compound & case & theory & remark & result \\
\hline
clean Mo(110) & etch step XeF2(g) → F (on 2 Mo) + XeF (on 2 Mo) (XeF2 breaking its Xe-F bond), 1.12 nm² slab cell & r2SCAN+rVV10 & - & zero-point energy correction to the reaction energy, from separated reactants to product -0.01 eV \\
clean Ge(001)-2×1 & reaction Al (second layer) + Ge (top layer) → Al (top layer) + Ge (second layer) (direct exchange between the top two layers; the two bonded atoms swap places directly, with no adatom or vacancy to help), 2.56 nm² cell & r2SCAN+rVV10 & - & change in zero-point energy on reaction 0.00 eV \\
non-crystalline SiBCN with 8 atom % H (represented by Si$_{28}$B$_{24}$N$_{54}$C$_{8}$H$_{10}$) & reaction Si-N + H2O → Si-OH + H-N of one molecule with one Si-N bond, at one 1.81 Å bond picked for a low product, with the attacked Si bonded to 4 N, and the leaving N to 2 B and 1 Si at angles of 98° and 110° to the bond & r2SCAN+rVV10 & the glass is a bond-switching model; this glass's gap and easiest reactions may be those of defects; the molecule splits at another bond first & ZPE correction to ΔE$_{rxn}$ (relative to the separated gas molecule and glass) 0.14 eV \\
a-HfAl$_{2}$O$_{5}$ & reaction Al-O + H2O → Al-OH + H-O of one molecule with one Al-O bond, at one typical 1.77 Å bond of the attacked AlO4 unit, leaving O shared by 2 Al and 1 Hf, its other bonds at 113° and 142° to this one & r2SCAN+rVV10 & a learned potential made the glass; other bonds change too; the attacked bond doesn't fully break & ZPE correction to ΔE$_{rxn}$ (relative to the separated gas molecule and glass) 0.12 eV \\